According to r2SCAN meta-GGA, Hf2TiNi4Si4 (Immm) has a 44 component of the elastic stiffness tensor in Voigt notation of 113 GPa, a 55 component of the elastic stiffness tensor in Voigt notation of 111 GPa and a 66 component of the elastic stiffness tensor in Voigt notation of 136 GPa.
According to r²SCAN+rVV10, the 119Sn Mössbauer effect in Fe₂SnBr₆Cl₂ (P-3) has a Sn Mössbauer isomer shift with respect to CaSnO₃ or SnO₂ of 4.01 mm/s, a tin quadrupole splitting Δ of 0.05 mm/s, an electric field gradient Vzz at Sn of -0.57 ×10²¹ V/m² and a (Vxx − Vyy)/Vzz at the Sn site of 0.00.
At the r2SCAN meta-GGA level, Sr₃Pd₃Ag (Cmcm) shows an average volume of strontium atoms by Bader partitioning of 20.6 Å^3, an average volume of palladium atoms by Bader partitioning of 29.8 Å^3 and an average volume of silver atoms by Bader partitioning of 26.7 Å^3.
At the r2SCAN meta-GGA level, ScNi₂Zn₁₀ (Cmcm) shows a bulk resistivity times mean free path along the axis where the product is largest of 16.4 ×10⁻¹⁶ Ω m².